DFT results

With HSE06 ΔSCF on r2SCAN geometries, we obtain for the amorphous oxide of In and Ga in the atomic ratio 3:1 (pristine) (remark: such values missed their lab check; a learned potential made the glass) a Δ⟨BE(O 1s) − BE(Ga 2p)⟩ vs. crystalline β-Ga2O3, average over 8 quenched samples of -0.41 eV, a shift in the mean O 1s − Ga 2p binding-energy difference vs. crystalline β-Ga2O3, minimum over 8 quenched samples of -0.50 eV, a change in the average core-level binding-energy difference O 1s minus Ga 2p from crystalline β-Ga2O3, maximum among 8 quenched samples of -0.33 eV, a 1σ spread of the change in the mean binding energy difference (O 1s − Ga 2p) across 8 quenched samples of 0.06 eV, a ΔΔE_B(O 1s − In 3d), atom-averaged, relative to crystalline In2O3, mean over 8 quenched samples of -0.04 eV and a shift of the mean BE(O 1s) − BE(In 3d) versus crystalline In2O3, minimum over 8 quenched samples of -0.09 eV.